{"compound": "hexagonal La2O3", "space_group": "P-3m1", "system": "F on O's site next to Zr on La's site, in its lowest form at each charge", "method": "HSE06", "remark": "the supercell may bias an open shell's anisotropy; a charge isn't stable at this strain; not checked against measurements", "transition level above the valence band top at +2% biaxial strain in the (001) plane (+2/+1) [eV]": 4.491}